Crystal & System & Functional & Remark & Result \\
\hline
amorphous Al$_2$O$_3$ surface bearing 7.2 OH groups per nm² & reaction SiMe2Cl2 → SiMe2Cl* + Cl* (with one of the surface's OH pulled off it and onto the Si in the product's settled form, so that the unit has no bond to the surface; SiMe2Cl2 = dichlorodimethylsilane), 1.11 nm² supercell, gas pressure 10 Pa & transition-state theory on optB88-vdW//r2SCAN+rVV10 & r2SCAN+rVV10 missed its lab check on sticking probabilities; a lower path may exist; one patch of a glass that a learned potential made; the slab has a lower form; with estimated vibrations & log k (base 10, k in s⁻¹) for the surface reaction from the adsorbed state at 250 °C 1.2 \\
O-Co(CO)$_2$*-modified a-SiO$_2$ (4.1 OH per square nanometre), the chemisorbed product of O-H* + CoCp(CO)2 → O-Co(CO)$_2$* + CpH & reaction Co(CO)2* + H2 → CoH(CO)2* + H* (with that H on an atom that held the fragment), 1.45 nm² supercell, gas pressure 10 Pa & transition-state theory on r2SCAN+rVV10 & not checked against measurements; a higher saddle may lie on the way; a lower path may exist; one patch of a glass that a learned potential made; other bonds change too; the precursor's own reaction is doubtful; the slab has a lower form; with estimated vibrations & log10 of the frequency factor for reaction of the adsorbed molecule in s⁻¹ at 250 °C 10.8; log k (base 10, k in s⁻¹) for the surface reaction from the adsorbed state at 250 °C 4.0 \\
hydroxylated (0001) face of hexagonal La$_2$O$_3$ at an areal OH density of 10.0 nm⁻² & reaction MoCl5 → MoCl4* + Cl*, 1.20 nm² supercell, gas pressure 10 Pa & transition-state theory on rev-vdW-DF2//r2SCAN+rVV10 & this method missed its lab check on sticking probabilities; a higher saddle may lie on the way; a lower path may exist; includes a rearrangement of the surface; other bonds change too; the product can fall back, so it assumes a further step that takes 1 s; the slab has a lower form; the surface has many forms, and lower ones may exist & log10 of the net turnover frequency in s⁻¹ at 150 °C, neglecting competing reactions -0.3; log10 of the net turnover frequency in s⁻¹ at 250 °C, neglecting competing reactions 0.0; log10 of the net turnover frequency in s⁻¹ at 350 °C, neglecting competing reactions 0.2; log10 of the net turnover frequency in s⁻¹ at 450 °C, neglecting competing reactions 0.3 \\
amorphous HfO$_2$ surface bearing 6.7 OH groups per nm² & reaction O-H* + Mo(NMe2)4 → O-Mo(NMe2)3* + HNMe2 (Mo(NMe2)4 = tetrakis(dimethylamido)molybdenum), 1.19 nm² supercell, gas pressure 10 Pa & transition-state theory on optB88-vdW//r2SCAN+rVV10 & r2SCAN+rVV10 missed its lab check on sticking probabilities; a spin crossing wasn't calculated; a structure isn't fully relaxed; its electronic state is in doubt; one patch of a glass that a learned potential made; the path was followed in a higher electronic state & log10 of the net turnover frequency in s⁻¹ at 150 °C, neglecting competing reactions 4.2; log10 of the net turnover frequency in s⁻¹ at 250 °C, neglecting competing reactions 4.1; log10 of the net turnover frequency in s⁻¹ at 350 °C, neglecting competing reactions 3.1; log10 of the net turnover frequency in s⁻¹ at 450 °C, neglecting competing reactions 1.9 \\
bare TiN(100) & reaction LaCp3 → La(C5H5)2* + C5H5* (LaCp3 = tris(cyclopentadienyl)lanthanum) at a full inhibitor layer of butanethiol (bound by BuSH → C4H9S* + ½ H2; 5.6 per nm²), less one molecule per cell,, 1.78 nm² cell & optB88-vdW//r2SCAN+rVV10 & not checked against measurements; from a constrained structure, not a true saddle; the reference layer relaxed to a lower form & transition-state energy relative to the separated reactants 4.72 eV; activation energy from the adsorbed state 5.76 eV; ΔE‡ shift of the TS level by the inhibitor (inhibited − uninhibited, best site on each) 5.55 eV \\
bare Mo(110) surface & reaction C4H9S* + H2 → BuSH + H* at a full inhibitor layer of butanethiol (bound by BuSH → C4H9S* + ½ H2; 5.9 per nm²), simulation cell cross-section 1.54 nm² & rev-vdW-DF2//r2SCAN+rVV10 & r2SCAN+rVV10 missed its lab check on layers' densities and losses; a higher saddle may lie on the way & transition-state energy relative to the separated reactants 0.71 eV \\
bare W(110) & reaction Mo(cht)(CO)3 → Mo(cht)(CO)2* + CO* (Mo(cht)(CO)3 = tricarbonyl(cycloheptatriene)molybdenum) at a full inhibitor layer of pyridine (bound by pyridine → C5H4N* + ½ H2; 4.7 per nm²), 1.48 nm² cell, gas at 10 Pa & transition-state theory on r2SCAN+rVV10 & not checked against measurements; a higher saddle may lie on the way; the inhibitors move aside, over an unknown barrier; with estimated vibrations & Arrhenius activation energy of the surface reaction starting from the adsorbed state at 250 °C 2.33 eV; log10 of the frequency factor for reaction of the adsorbed molecule in s⁻¹ at 250 °C 9.7; log k (base 10, k in s⁻¹) for the surface reaction from the adsorbed state at 250 °C -12.7; log10 of the reverse rate constant in s⁻¹ at 250 °C -11.4; log10 of the probability of reaction per gas-surface collision at 250 °C -25.7 \\
bare Ir(111) surface & reaction Ru(tmm)(CO)3 → C7H5O3Ru* + H* (by C-H scission; Ru(tmm)(CO)3 = tricarbonyl(trimethylenemethane)ruthenium) at a full inhibitor layer of aniline (bound by aniline → aniline*; 1.3 per nm²), 1.59 nm² supercell, gas pressure 10 Pa & transition-state theory on r2SCAN+rVV10 & not checked against measurements; other bonds change too; with estimated vibrations & log10 of the reverse rate constant in s⁻¹ at 250 °C 8.9; log10 of the probability of reaction per gas-surface collision at 250 °C 0.0 \\